First-principles data

According to PBEsol ΔSCF on r²SCAN+rVV10 geometries, a surface Ir atom (bonded to 9 Ir, and to C of the adsorbate; 0.1 Å above the adsorbate-free surface's top heavy atom; one of 2 alike) beside reacted RuCp2 (split into C10H8Ru (on Ir) and 2 × H (on Ir)) on pristine iridium (111) substrate (adsorption density 0.98 nm⁻²) (remark: its lab check passed, but had no case like this; other products may be lower) has an Ir 4f7/2 core-level binding energy (CLBE, Fermi-level reference, aligned to one measured peak) of 60.71 eV and an Ir 4f7/2 CLS relative to the substrate component of -0.10 eV.